Calculated properties

* Sr₂NH (R3̄m): r2SCAN bandgap (r2SCAN, SOC not included) 2.11 eV
* SbKrF₇ (P2₁/c): r²SCAN+rVV10 formation energy -1.71 eV per atom